Simulation summary

r2SCAN run on Ga1 N4 P1 Zn2 (I-4), (101) facet (remark: may be polar) finished: surface energy = 2.3 J/m^2